formula & space group & system & method & remark & result \\
\hline
CaYCuBr₆ (calcium yttrium copper bromide) & C2 & - & r²SCAN+rVV10 & without LO-TO splitting & highest optical phonon frequency at Γ 238 1/cm \\
Si: silicon with 1 Au, 2 C and 2 H added, and 2 Si removed, structure 4f9863 & - & - & PBEsol & - & E − E_initial -3.87 eV \\
Sr₂FeTiO₆ (strontium iron titanium oxide) & Fm3̄m & - & r²SCAN+U & - & computed electronic band gap 0.0 eV \\
Li-La-Ir compound LiLa₂Ir & Fm3̄m & (100) face, same orientation, cut at a different position & GGA-PBE & - & surface energy γ 0.7 J/m² \\
CaNd2Pd2 & P4/mbm & - & r²SCAN & - & mass density 6.93 g/cc; energy relative to competing phases 18 meV atom⁻¹; total density of states (TDOS) at EF 0.83 per eV per atom \\
Ir3Te4Se2 & P-1 & - & r²SCAN & - & net magnetic moment μ 0.0 μ_B/atom \\
MgMoO₄·H₂O & Fddd & - & DD-r²SCANH with spin-orbit coupling & - & lowest direct band-to-band transition energy minus band gap in DD-r2SCANH 0.00 eV \\
CrB-type ThIr & - & - & r²SCAN & - & average volume per atom 23 Å^3/atom \\
LiS & Fm-3m & - & GGA-PBE & - & net magnetic moment μ 0.0 μ_B/atom \\
KCu₂O₄ (potassium copper oxide) & Cmmm & - & r²SCAN & - & net magnetic moment μ 0.1 μ_B/atom \\
YReB₂ (yttrium rhenium boride) & Pnma & (100) face & r²SCAN+rVV10 & - & surface energy γ 2.9 J/m² \\
Mg₃V₂O₈ (magnesium vanadium oxide) & R3̄m & - & r²SCAN & - & E_form -2.8 eV per atom \\
HfO2: monoclinic HfO2 with 1 C, 1 N and 1 H added, and 1 O removed, structure eeee02 & - & - & PBEsol & - & E − E_initial -5.82 eV \\
LaRhSi₃ (lanthanum rhodium silicide) & I4mm & - & r²SCAN & - & net magnetic moment μ 0.0 μ_B/atom \\
WS2 with 50% WSe2, doped with 10^20.66 cm⁻³ Nb, grown at 1000 °C with anion share 0.7 & - & - & HSE06 defect energies with mass action & - & log10 of the hole concentration in cm⁻³ 20.66; log₁₀ solid solubility (cm⁻³) 20.75; chemical potential excess over saturation -0.0619 eV \\
RbBeVO₄ (rubidium beryllium vanadium oxide) & F4̄3m & - & r²SCAN & - & E_form -2.7 eV per atom \\